According to HISS, N on C's site with added H near the interface of SiO2 on 4H-SiC(11-20) (depth 2.4 Å in 4H-SiC, interface 1) (remark: one site in one model; the passivant doesn't stay bonded at the defect; its depth differs with its charge; the same calculation in HSE06 missed its lab check) has an ε(+2/0) − E_VBM, 4H-SiC of 0.64 eV.